Simulation summary

We ran r2SCAN+SOC on n-type carriers in LuScO₃ in Pnma and found that its thermoelectric power at 600 K and a carrier density of 1e+18 cm⁻³ is -830 μV K⁻¹, its thermoelectric power at 600 K and a carrier density of 1e+19 cm⁻³ is -632 μV K⁻¹, its thermoelectric power at 600 K and a carrier density of 1e+20 cm⁻³ is -434 μV K⁻¹ and its thermoelectric power at 600 K and a carrier density of 1e+21 cm⁻³ is -244 μV K⁻¹.